With r2SCAN+rVV10, we obtain for trigonal Al2VSe2S2 (P-3m1) an E_form of -1.10 eV/atom.
Calculations on tetragonal GeF4 (001) (I4/mmm) with r2SCAN+rVV10 yield a γ_surf of 0.19 J m⁻².